InGaZnO$_4$ (amorphous), O atom (bonded to 1 Ga and 2 Zn at 1.79 to 1.94 Å), melt-quench model no. 8, without defects by LAK on r2SCAN geometries (remark: such values missed their lab check; a learned potential made the glass; the sign means little, as η is near 1) → quadrupole coupling C_Q of ¹⁷O -2.78 MHz